Computed values

When a freestanding Hf0.5Zr0.5O2 membrane with (011) faces and 8 cation layers, derived from the polar oIII polymorph (Pca2_1) (polar axis along c, alternating Hf and Zr planes, 1 HCl adsorbed per 37 Å² surface cell on each side) is calculated with r2SCAN+rVV10 (remark: not checked against measurements; it may have no barrier to the lower form; sensitive to the arrangement of H; only metastable; the k-mesh can miss a band edge), the electron affinity from the bulk CBM at the positive polar surface is 2.72 eV. We ran one-shot HSE06 on r2SCAN+rVV10 orbitals and geometries on a freestanding ZrO2 membrane with (111) faces and 3 cation layers, derived from the polar oIII polymorph (Pca2_1) (polarization along c, per 46 Å² cell: 4 H2O on each side, 1 H⁺ removed from the positive side and added to the negative side) (remark: not checked against measurements; some molecules are loosely bound and turn easily; sensitive to the arrangement of H; the k-mesh can miss a band edge) and found that its electron affinity from the bulk CBM at the positive polar surface is 1.41 eV.